We ran PBEsol on monoclinic La$_{2}$PbSnS$_{6}$ (#14) and found that its shortest distance from Sn to its first shell of neighbours is 2.504 Å and its longest distance from Sn to its first shell of neighbours is 2.766 Å.

When monoclinic ZnSnO$_{2}$ (#6) is calculated with r2SCAN, the shortest distance from Sn to its first shell of neighbours is 2.103 Å and the longest distance from Sn to its first shell of neighbours is 2.301 Å.

When Sn2SiS4 (P21/c) is calculated with rev-vdW-DF2, the shortest distance from Sn to its first shell of neighbours is 2.720 Å and the longest distance from Sn to its first shell of neighbours is 2.843 Å.

We ran PBEsol on monoclinic SnGeSb$_{4}$Te$_{8}$ (#8) and found that its shortest distance from Sn to its first shell of neighbours is 2.887 Å and its longest distance from Sn to its first shell of neighbours is 3.352 Å.

We ran PBE+D3(BJ) on SnGeGaSb3Te8 (Pm) and found that its shortest distance from Sn to its first shell of neighbours is 3.002 Å and its longest distance from Sn to its first shell of neighbours is 3.047 Å.

We ran PBE on monoclinic Ca$_{2}$SnTeO$_{6}$ (#12) and found that its shortest distance from Sn to its first shell of neighbours is 2.093 Å and its longest distance from Sn to its first shell of neighbours is 2.134 Å.

We ran PBEsol on monoclinic Sn$_{2}$GeSi$_{5}$ (#8) and found that its shortest distance from Sn to its first shell of neighbours is 2.553 Å and its longest distance from Sn to its first shell of neighbours is 2.692 Å.

We ran PBEsol on monoclinic Sn$_{3}$Ge$_{3}$N$_{8}$ (#6) and found that its shortest distance from Sn to its first shell of neighbours is 1.992 Å and its longest distance from Sn to its first shell of neighbours is 2.079 Å.